First-principles data

formula & space group & case & functional & remark & result \\
\hline
rutile TiO$_{2}$ supercell (8 formula units) containing 2 oxygen vacancies and 2 Ba substituting for Ti & - & lowest in energy of the arrangements tried, relaxed to σ$_{ij}$ = 0, C2 space group, indexed on the ideal rutile cell with a ≤ b & PBEsol on r2SCAN+rVV10 geometries & not checked against measurements; the rutile cell is probably only metastable; the rutile cell is partly reconstructed; functionals give different space groups; the structure is a saddle, not a minimum & site-averaged aa component of the O Born effective charge tensor -2.43 e; mean Born effective charge Z*$_{bb}$ of O -2.39 e; mean oxygen Born dynamical charge along c -2.65 e \\
amorphous GaZnO_x (Ga/Zn = 1/1) & - & O atom (bonded to 1 Ga and 3 Zn at 1.85 to 2.43 Å), pristine structure from quench run 1 & LAK on r2SCAN geometries & such values missed their lab check; a learned potential made the glass & NQCC C_Q for ¹⁷O 3.81 MHz \\
wz-GaN with Sc on 41.7% of all cation sites, ordered into alternate cation layers along c & - & relaxed lattice, Ga$_{28}$Sc$_{20}$N$_{48}$ simulation cell & HSE06 & not checked against measurements & longitudinal bulk acoustic wave velocity along the c axis, open circuit 7.26 km s⁻¹ \\
amorphous In-Zn oxide (In:Zn = 1:3) & - & O atom (bonded to 1 In and 3 Zn; 2.88 Å from the defect) at interstitial H (charge -1; as H on metal; nearest metals Zn at 1.6 Å, Zn at 1.7 Å, Zn at 2.6 Å, Zn at 2.6 Å and Zn at 2.8 Å) & LAK on r2SCAN geometries & such values missed their lab check; a learned potential made the glass; usually not the lowest form at this charge; includes a lasting rearrangement of the glass & NQCC C_Q for ¹⁷O 1.23 MHz \\
SiN(CH$_{3}$)$_{2}$/RuSi(110) (CsCl-type, Ru/Si-terminated) & - & - & r2SCAN+rVV10//rev-vdW-DF2 & the same calculation in rev-vdW-DF2 missed its lab check & formation energy ΔE$_{f}$ with respect to gaseous CH$_{4}$, NH$_{3}$, SiH$_{4}$ and H$_{2}$ 0.54 eV \\
rhodium aluminide & Pm-3m & free-standing [100] NW (diameter 0.48 nm), wire stoichiometry Al$_{2}$Rh$_{2}$, 4 atoms in the 1D unit cell, temperature 300 K, axial current flow & r2SCAN & not checked against measurements; magnetic here, unlike the bulk, perhaps spuriously & ballistic conductance at -0.2 eV relative to the Fermi level 1.99 G₀; ballistic conductance at -0.1 eV relative to the Fermi level 2.00 G₀; ballistic conductance at +0.1 eV relative to the Fermi level 2.00 G₀; ballistic conductance at +0.2 eV relative to the Fermi level 1.99 G₀ \\
rhombohedral lanthanum aluminate & R-3c & Cu$_{Al}$ defect, charge-state-specific ground-state geometry & HSE06 & rough, as the host's stress is far from linear; the supercell may bias an open shell's anisotropy; not checked against measurements & minimum principal component of the elastic dipole tensor, charge state -1, Fermi level at the valence band maximum (positive for expansion) 8.8 eV; middle principal elastic dipole moment at charge -1, Fermi level at VBM (sign convention: positive expands the crystal) 11.4 eV; largest principal elastic dipole component, q = -1, Fermi level referenced to and set at the VBM (positive sign for lattice dilation) 12.4 eV \\
reduced-density amorphous SiO$_{2}$ & - & one CO molecule, site of lowest insertion energy in one supercell, nearest atom of the unperturbed glass 3.31 Å from its center, tightest contact C–O 3.21 Å & PBE0-D3(BJ) on r2SCAN+rVV10 geometries & not checked against measurements; the glass is a bond-switching model & energy of solution from the gas phase (negative if energetically favourable) -0.34 eV \\
gas-phase dissociative electron attachment e⁻ + SnMe2(tBu) → SnMe2⁻ + tBu & - & - & PBE0-D3(BJ)//ωB97X-D3(BJ) & not checked against measurements & thermodynamic threshold (T = 0 K) 0.45 eV \\
Cl-covered Si(001)-2×1 & - & reaction SiCl2(g) + Cl* → SiCl3* (insertion in a surface bond) at a surface Ge atom next to Si, 2.36 nm² cell & r2SCAN+rVV10 & - & r(Si-Ge), bond formed, in the product geometry 2.39 angstrom; r(Si-Cl), bond formed, in the product geometry 2.04 angstrom \\
Au2ScAl & Fm-3m & r2SCAN structure & r2SCAN + Boltzmann transport with a constant mean free path & this method missed its lab check & apparent carrier density 1/(e·abs(⟨R$_{H}$⟩)) at 295 K 4.96 ×10²² cm⁻³; Hall mobility at 295 K divided by the mean free path in nm 1.21 cm2/V·s \\
amorphous HfO$_{2}$ surface with an OH density of 6.7 nm⁻² & - & reaction C6H15OSi* + H* → C6H16OSi at a full inhibitor layer of butyl(dimethylamino)dimethylsilane (bound by SiMe2(nBu)(NMe2) + H* → SiC6H15* + C2H7N; 2.5 per nm²), cell footprint 1.19 nm² & optB88-vdW//r2SCAN+rVV10 & r2SCAN+rVV10 missed its lab check on layers' densities and losses; crowded by its periodic images; one patch of a glass that a learned potential made & reaction barrier 0.40 eV \\